r2SCAN shifted to the HSE06 gap predicts that ThP2N4 (C2) has a refractive index at 589 nm (at 52° from a) of 2.47, a refractive index at 589 nm (along b) of 2.56 and a refractive index at 589 nm (at 21° from c) of 2.63.

r2SCAN+rVV10 shifted to the HSE06 gap predicts that 2H-VS2 has a refractive index at 589 nm (across c) of 3.83 and a refractive index at 589 nm (along c) of 3.05.